orthorhombic HRhS2 (space group Pmn2_1), +0.8% (010) biaxial strain by DFT-LDA -> E_strain 1.040 meV per atom, avg. in-plane stress (+ = tension) 1.556 GPa
monoclinic Mg2Mn2S3Se (space group Cm), [001] axis strained uniaxially by +1% by hybrid DFT (HSE06) -> atomic volume 23.4 Å³ per atom
trigonal Nb2MoS2Se4 (space group P3m1), [11-20] axis strained uniaxially by +1.2% by PBEsol+DMFT -> largest screened d-shell local moment in the paramagnetic phase 0.260 μB, largest instantaneous d-shell moment m_inst 1.758 μB, quasiparticle mass enhancement factor m*/mb 1.170
tetragonal CSe2 (space group P4_2/mnm), at a pressure of 0.5 GPa by HSE06+D3 -> lowest zone-center optical phonon frequency (negative if imaginary) 26.46 cm^-1